Simulation summary

formula; symmetry; case; method; CO adsorption energy (RPBE) [eV]
CaPdCu(101) surface; No. 62; -; RPBE; -1.01
La₃Rh₂(112̄0) surface; No. 148; slab: large; RPBE; -1.991
Zr5N4; I4/m; (001) surface; RPBE; -2.857
Zr5RuSb3; P63/mcm; (10-10) surface; RPBE; -1.769
MgCuAs(410) surface; No. 62; -; RPBE; -0.36
orthorhombic perovskite CaIrO₃(010) surface; -; -; RPBE; -1.727
LiIrAl₂(110) surface; No. 225; slab: large; RPBE; -1.37
Pu5Ir3; I4/mcm; (101) surface; RPBE; -1.191